Calculated properties

Task: estimate the r2SCAN+rVV10 on r2SCAN geometries result for aluminum interstitial in amorphous Si4O5N2 (charge +3, Fermi level at the gap centre, ⟨lowest-energy site⟩ averaged over the simulation cells) (remark: not checked against measurements; a learned potential made the glass).
Answer: solution energy (against bulk Al) 4.26 eV and solution energy (against a free Al atom) 0.52 eV

Task: estimate the HSE06-D3(BJ)//r2SCAN+rVV10 with a ωB97M-V cluster correction result for the etch step (*Si)SiF3 → *SiF + SiF2(g) (SiF2 leaving; once the site has reacted with 2 F2) on Si(110) surface with each topmost Si atom bonded to one F atom (A_cell = 1.25 nm²) (remark: r2SCAN+rVV10 missed its lab check on desorption; may include the relief of strain in an etched pit).
Answer: reaction energy (to the separated products) 0.89 eV and desorption energy of the gaseous product 0.20 eV